Within r²SCAN+rVV10, a neutral $\mathrm{V_{O}}$ center in La$_2$O (space group P4/mmm) (24-atom supercell) is found to have an electronic density of states near the Fermi level (within about 0.4 eV) of 0.970 states/eV per atom.
ZnPd$_{14}$As (space group Amm2) was studied in r²SCAN+rVV10, where its electronic density of states near the Fermi level (within about 0.4 eV) equals 1.027 states/eV per atom.
Within LDA, In$_2$La$_6$CO (space group Fm$\bar{3}$m) is found to have an electronic density of states near the Fermi level (within about 0.4 eV) of 0.551 states/eV per atom.
Fe$_8$V$_4$Y (space group I4/mmm) was studied in r2SCAN (remark: doubtful), where its electronic density of states near the Fermi level (within about 0.4 eV) equals 0.774 states/eV per atom, its DOS spin polarization near E$_F$ equals 1.63 % and its maximum local spin moment equals 2.280 Bohr magnetons.
Within OFR2, BaLaNi2As2 (space group P-3m1) is found to have an electronic density of states near the Fermi level (within about 0.4 eV) of 0.666 states/eV per atom.
Pb substituting for Ag (site 3 of 4) in CaMgAg6 (space group Pmm2) (1 in 24) was studied in vdW-DF2 (remark: doubtful: the cells may differ in a second way, such as a distortion that only some of them made, so their differences needn't come from the stated change), where its electronic density of states near the Fermi level (within about 0.4 eV) equals 0.359 states/eV per atom.
A neutral Se vacancy (site 1 of 2) in Hf3Se2Te4 (space group P3m1) (36-atom cell) was studied in r²SCAN+D3(BJ) (remark: doubtful), where its electronic density of states near the Fermi level (within about 0.4 eV) equals 0.271 states/eV per atom.
Within SCAN, D022 NbPd3 (space group I4/mmm) is found to have an electronic density of states near the Fermi level (within about 0.4 eV) of 0.463 states/eV per atom.